{"compound": "Al2SSe2", "space_group": "Imm2", "method": "HSE06", "theoretical direct band gap [eV]": 3.288}
{"compound": "ordered In₀.₅Ga₀.₅S₀.₂₅Se₀.₇₅", "space_group": "P3m1", "system": "Cl dopant on a Se site (site 4 of 6), 16.7% Cl doping", "method": "HSE06+D3(BJ)", "theoretical HOMO-LUMO gap [eV]": 0.000}
{"compound": "Ti3Pd3Ge2Si", "space_group": "P-62m", "system": "(10-10) surface, 11.3 Å film", "method": "HSE06", "remark": "doubtful: it includes the strain energy of another functional's geometry", "E_surf [J/m2]": 2.14}
{"compound": "FeCo₄Ni", "space_group": "P3m1", "system": "(11-20) surface plane, 7.4 Å thick film", "method": "HSE12", "remark": "doubtful: the cells may differ in a second way, such as a distortion that only some of them made, so their differences needn't come from the stated change", "average DOS within approximately ±0.2 eV of the Fermi level [states/eV per atom]": 0.134, "spin polarization P close to the Fermi level [%]": 75.51}
{"compound": "HfTiSnS₆", "space_group": "Cm", "system": "nanosheet, 1-layer slab", "method": "r2SCAN+D3(BJ)", "cleaving energy [J/m2]": 0.33}
{"compound": "TiAg₄", "space_group": "I4/m", "system": "(100) surface plane, 9.6 Å thick film", "method": "PBEsol", "E_vac − EF [eV]": 4.50}
{"compound": "Ti₂CF₂", "system": "neutral vacancy on the Ti sublattice in a sheet, 45-atom host supercell", "method": "r2SCAN", "out-of-plane distance between the outermost atoms [angstrom]": 4.856, "average outward relaxation of the first-neighbor shell around the defect [angstrom]": 0.158, "largest host-atom relaxation distance [angstrom]": 0.299}
{"compound": "ordered Sc₂Ga₂.₅Al₀.₅", "space_group": "P4/m", "method": "v2-sregTM", "average DOS within approximately ±0.4 eV of the Fermi level [states/eV per atom]": 0.471}
{"compound": "K3InBr4", "space_group": "I4/mmm", "system": "(100) surface, 6.5 Å film", "method": "LDA", "theoretical direct band gap [eV]": 3.182}
{"compound": "YRhAuAg", "space_group": "Pmmm", "method": "PBEsol+DMFT", "maximum dynamically screened moment of a d shell in the paramagnetic state [μB]": 0.010, "largest unscreened (instantaneous) d-shell local moment [μB]": 1.139}
{"compound": "hexagonal GeSb4Te7", "space_group": "P-3m1", "system": "Lu substituting for Sb (site 1 of 2), 1 in 12", "method": "SCAN+rVV10", "remark": "doubtful: it includes the strain energy of another functional's geometry", "energy of substitution [eV]": -2.95}
{"compound": "VW₄Si₃", "space_group": "I4/mcm", "method": "HISS", "theoretical band gap [eV]": 0.00}